PW6B95-D3(BJ)//ωB97X-D3(BJ) gives the gas-phase reaction Si(CH3)2(N(CH3)2)2 + cyclo[OSiH2OSiH2] → Si(CH3)2(N(CH3)2)(OSiH2OSiH2N(CH3)2) (second reactant: a molecular model of a siloxane ring of two Si; surface modeled: silica) (remark: not checked against measurements) a ΔH‡(298 K) relative to separated reactants on the singlet surface of 0.2 kJ mol⁻¹.
RPBE predicts that a single Ru adatom at a close-packed step of fcc Co(100) (remark: the adatom is metastable, as it's lower once it enters or rearranges the surface) has an E(step foot) − E(terrace) of -0.317 eV.
RPBE-D3//r2SCAN+rVV10 predicts that GaMe3 adsorbed on hydroxylated anatase TiO2(001), with 4.7 terminal OH per nm² (undissociated, 0.78 molecules/nm²) (remark: not checked against measurements; the real surface's reconstruction is left out) has an electronic adsorption energy ΔE_ads, exothermic negative of -0.77 eV.
harmonic transition-state theory on r2SCAN+rVV10//rev-vdW-DF2 predicts that the elementary step MoO2Cl2* + B* → MoO2Cl* + BCl* on Mo(111) (remark: the same calculation in rev-vdW-DF2 missed its lab check on barriers; the barrier may be too low, as DFT didn't follow the whole path) has a log10 of the forward rate constant in s⁻¹ at 200 °C, per site at unit coverages of 3.0, a log10 of the forward rate constant in s⁻¹ at 300 °C, per site at unit coverages of 4.7, a log10 of the forward rate constant in s⁻¹ at 400 °C, per site at unit coverages of 5.9 and a 300 °C reverse rate constant per site at unit coverages, log10(k/s⁻¹) of 6.9.
r2SCAN-D4/SMD//B3LYP-D4 gives the aqueous oxidation of the Si-B bond of SiH2(OH)-BH3⁻ (a cluster model of boron-doped silicon) by peracetic acid (single-step oxidation in 1 M etchant, 3 extra water molecules treated explicitly) (remark: this method missed its lab check; the change with temperature is unreliable) a log10 k (Eyring, per bond, k in s⁻¹, 80 °C, 1 M etchant) of 3.6.
r2SCAN on r2SCAN+rVV10 geometries predicts that an F atom (bonded to C, and to Ti of the surface; F-C 1.33 Å, F-surface Ti 2.41 Å) of intact adsorbed hexafluorobutadiene on bare C54-TiSi2(001) (coverage 0.64 per nm²) (remark: the thin slab distorts; the surface is metastable, as it has a lower form; at best metastable, as a reacted form is lower) has a Bader atomic charge q(F) in the electronic ground state of -0.71 e, a Q_Bader of F (final state, incl. core-hole charge) of -0.03 e and a core-hole-induced increase in the adsorbate's Bader electron count (overestimates CT) of 0.57.
ωB97M-V with measured sublimation enthalpies predicts that the reaction 1/2 [Cu(iPr-amd)]2(g) → Cu(s) + 4/3 CH3CCH(g) + C2H2(g) + 2 HCN(g) + 23/6 H2(g) (iPr-amd: N,N'-diisopropylacetamidinate) (remark: this method missed its lab check) has an enthalpy change of the reaction at 298 K of 8.74 eV.
dielectric-dependent range-separated hybrid r2SCAN gives Rh substituting for Mo in free-standing monolayer 2H-MoTe2 (remark: a charge is only barely stable; such values missed their lab check) an ε(+/2+) − E_v of 0.00 eV, an E_c − ε(+/2+) of 1.90 eV and a (+2/+1) charge transition level relative to the vacuum level of -5.39 eV.
PBEsol predicts that a single Mo adatom on Ta(100) (remark: the same calculation in r2SCAN+rVV10 missed its lab check on barriers) has a lowest hopping diffusion barrier of 1.402 eV.
r2SCAN+rVV10 predicts that a vacancy of Mo in free-standing monolayer 2H-MoS2 (remark: such values missed their lab check) has an ε(2−/−) − E_v of 1.94 eV, an E_c − ε(2−/−) of -0.17 eV and a (-1/-2) charge transition level relative to the vacuum level of -4.22 eV.
transition-state theory on rev-vdW-DF2//r2SCAN+rVV10 gives the reaction SiHCl3(g) → SiHCl2* + Cl* (dissociative adsorption; SiHCl2 goes to the As atom and Cl to the Si atom) at the two atoms of one dimer (bare Si and bare As) on otherwise H-covered Si(001)-2×1 (2.36 nm² cell) (remark: r2SCAN+rVV10 missed its lab check on barriers) a log10(k/s⁻¹) from the adsorbed state at 800 °C of 8.1.
transition-state theory on rev-vdW-DF2//r2SCAN+rVV10 predicts that the reaction RuCpEt(CO)2 → C9H9O2Ru* + H* (by C-H scission; RuCpEt(CO)2 = dicarbonyl(cyclopentadienyl)(ethyl)ruthenium) at a full inhibitor layer of butanethiol (bound by BuSH → C4H9S* + ½ H2; 5.7 per nm²) on bare Ru(0001) (1.57 nm² cell, gas at 10 Pa) (remark: not checked against measurements; from a constrained structure, not a true saddle; the final products' energy is unknown; the inhibitors move aside, over an unknown barrier; with estimated vibrations) has a log10 of the site-normalised net rate (s⁻¹) at 150 °C, parallel reactions not considered of -63.6, a log10 of the site-normalised net rate (s⁻¹) at 250 °C, parallel reactions not considered of -52.1 and a log10 of the site-normalised net rate (s⁻¹) at 350 °C, parallel reactions not considered of -44.2.
LDA predicts that Ruddlesden-Popper Sr4Ti3O10 ((001) film at +3% biaxial strain, space group Aea2, the ideal Ruddlesden-Popper cell's axes a ≤ b) (remark: the same calculation in PBEsol on the r2SCAN+rVV10 structure missed its lab check; the Ruddlesden-Popper cell can't hold tilts that may lower it) has an optical dielectric constant along the a axis of 5.29, an ion-clamped dielectric constant along b of 5.29 and an ε^∞_cc of 5.40.
ωB97X-D3(BJ) (ωB97X-V for some structures) predicts that an intermediate complex in the ligand exchange MoF5 + AlCl3 → MoClF4 + AlCl2F in the gas phase (doublet, with both the old and the new bonds) has an entropy relative to the separated reactants at 298 K and 1 bar of -176.6 J/(mol K).
optB88-vdW//rev-vdW-DF2 gives the loss of one F atom from adsorbed RhF4 to the Rh(111) surface, leaving RhF3* and F* (remark: the same calculation in rev-vdW-DF2 missed its lab check) a barrier height from the adsorbed reactant to the transition state of 0.69 eV.
r2SCAN+rVV10 gives polar orthorhombic (Pca21) HfO2 with Ce on 6.25% of the cation sites ((111)-oriented film at +1% biaxial strain, single Hf30Ce2O64 special quasirandom structure) (remark: not checked against measurements) a lattice constant a of 5.273 Å, a unit-cell parameter b of 5.070 Å and a cell length c of 5.092 Å.